Within r2SCAN, the Σ59(7-13)[11-2] symmetric tilt GB in fcc Ag is found to have a maximum interstitial hole radius (hole center to nearest nucleus) of 2.35 angstrom.

Within r2SCAN, the 49.1° [111] asymmetric tilt grain boundary (0 1 -1)/(-4 5 -1) in fcc Cu is found to have a distance from the center of the largest interstitial hole to the nearest nucleus of 1.93 angstrom.

Within r2SCAN, the (120) twin boundary of C54-type TiSi2 (with a the shortest axis and c the longest) (remark: a lower structure may exist) is found to have a maximum interstitial hole radius (hole center to nearest nucleus) of 2.17 angstrom.

Within r2SCAN, the Σ3 (22-1)/(001)[1-10] asymmetric tilt grain boundary in fluorite NiSi2 is found to have a maximum interstitial hole radius (hole center to nearest nucleus) of 2.33 angstrom.

Within r2SCAN, the (-401) twin boundary in β-Ga2O3 is found to have a maximum interstitial hole radius (hole center to nearest nucleus) of 2.15 angstrom.

the asymmetric 46.8° grain boundary (1 -12 8)/(14 -3 2) (Σ19) in L12 Al3Sc was studied in r2SCAN, where its distance from the center of the largest interstitial hole to the nearest nucleus equals 2.43 angstrom.

Within r2SCAN, the (110) twin grain boundary in monoclinic ZrO2 (remark: a lower structure may exist) is found to have a maximum interstitial hole radius (hole center to nearest nucleus) of 2.17 angstrom.

the asymmetric 42° grain boundary (1 0 0)/(3 2 0) in δ-Ni2Si was studied in r2SCAN (remark: may depend on the cell's size), where its distance from the center of the largest interstitial hole to the nearest nucleus equals 1.98 angstrom.

the (10-15) twin boundary in WC-type MoP was studied in r2SCAN (remark: a lower structure may exist), where its maximum interstitial hole radius (hole center to nearest nucleus) equals 2.10 angstrom.

Within r2SCAN, the Σ9 (7 7 10)/(-1 -1 14)[1-10] asymmetric tilt grain boundary in bcc Mo is found to have a maximum interstitial hole radius (hole center to nearest nucleus) of 2.21 angstrom.

the superlattice intrinsic stacking fault on (1 1 1) with displacement vector 1/3[-1 -1 2] in L12 Al3Li was studied in r2SCAN, where its distance from the center of the largest interstitial hole to the nearest nucleus equals 2.00 angstrom.

Within r2SCAN, the fcc Al Σ11[1-10](554)/(-1-18) ATGB is found to have a maximum interstitial hole radius (hole center to nearest nucleus) of 2.23 angstrom.

the asymmetric 52.2° grain boundary (5 -11 3)/(-5 -9 7) (Σ31) in CsCl-type NiAl was studied in r2SCAN (remark: may depend on the cell's size), where its distance from the center of the largest interstitial hole to the nearest nucleus equals 2.12 angstrom.

the Σ3 (55-1)/(117)[1-10] asymmetric tilt grain boundary in rock-salt TiC was studied in r2SCAN, where its maximum interstitial hole radius (hole center to nearest nucleus) equals 2.06 angstrom.

Within r2SCAN, the twin boundary on (22-47) in WC-type TaN (remark: a lower structure may exist) is found to have a maximum interstitial hole radius (hole center to nearest nucleus) of 2.30 angstrom.

Within r2SCAN, the Σ3 (111)[1-10] symmetric tilt grain boundary in rock-salt TaC is found to have a maximum interstitial hole radius (hole center to nearest nucleus) of 1.94 angstrom.

the (30-34)[1-210] symmetric tilt grain boundary in hcp Re was studied in r2SCAN (remark: may depend on the cell's size), where its maximum interstitial hole radius (hole center to nearest nucleus) equals 2.05 angstrom.

Within r2SCAN, the (0001) twin boundary in WC-type WC is found to have a maximum interstitial hole radius (hole center to nearest nucleus) of 1.83 angstrom.

Within r2SCAN, the asymmetric tilt GB with tilt axis [110], misorientation angle 12.7° and boundary planes (-6 6 7) and (-7 7 5) in CsCl-type RuAl is found to have a distance from the center of the largest interstitial hole to the nearest nucleus of 2.10 angstrom.

the (31-44) twin boundary in A3 Ru was studied in r2SCAN, where its maximum interstitial hole radius (hole center to nearest nucleus) equals 2.25 angstrom.

the Σ83 (119)[1-10] symmetric tilt grain boundary in fluorite CoSi2 was studied in r2SCAN (remark: may include another fault beside the boundary; a lower structure may exist), where its maximum interstitial hole radius (hole center to nearest nucleus) equals 2.34 angstrom.

[1-100] symmetric tilt grain boundary with (11-27) boundary plane in hcp Zr was studied in r2SCAN (remark: r2SCAN puts another bulk phase lower; may depend on the cell's size; the boundary is a wide layer), where its maximum interstitial hole radius (hole center to nearest nucleus) equals 2.30 angstrom.

the (10-11)[1-210] symmetric tilt grain boundary in AlB2-type TiB2 was studied in r2SCAN, where its maximum interstitial hole radius (hole center to nearest nucleus) equals 1.80 angstrom.

Within r2SCAN, the (122) twin boundary in MnP-type NiSi is found to have a maximum interstitial hole radius (hole center to nearest nucleus) of 2.18 angstrom.

the Σ9 (114)[1-10] symmetric tilt grain boundary in rock-salt MgO was studied in r2SCAN, where its maximum interstitial hole radius (hole center to nearest nucleus) equals 2.54 angstrom.

Within r2SCAN, the asymmetric 52.2° grain boundary (5 -11 3)/(-5 -9 7) (Σ31) in CsCl-type IrAl (remark: may depend on the cell's size) is found to have a distance from the center of the largest interstitial hole to the nearest nucleus of 2.20 angstrom.

the Σ51 (772)[1-10] symmetric tilt grain boundary in bcc Ta was studied in r2SCAN (remark: may depend on the cell's size), where its maximum interstitial hole radius (hole center to nearest nucleus) equals 2.19 angstrom.

Within r2SCAN, the Σ77 (8-23)[11-2] symmetric tilt grain boundary in diamond-cubic Si is found to have a maximum interstitial hole radius (hole center to nearest nucleus) of 2.77 angstrom.

Within r2SCAN, the Σ19 CSL symmetric tilt boundary on (116) with misorientation axis [1-10] in body-centred cubic W is found to have a maximum interstitial hole radius (hole center to nearest nucleus) of 2.26 angstrom.

Within r2SCAN, the Σ31 (651)[-111] symmetric tilt grain boundary in bcc Fe (remark: r2SCAN probably overstates its magnetism; may depend on the cell's size) is found to have a maximum interstitial hole radius (hole center to nearest nucleus) of 1.77 angstrom.

Within r2SCAN, the Σ43 (335)[1-10] symmetric tilt grain boundary in rock-salt ZrN is found to have a maximum interstitial hole radius (hole center to nearest nucleus) of 2.09 angstrom.

Within r2SCAN, the intrinsic stacking fault on (1 1 1) with displacement vector 1/6[1 1 -2] in fcc Au is found to have a distance from the center of the largest interstitial hole to the nearest nucleus of 2.07 angstrom.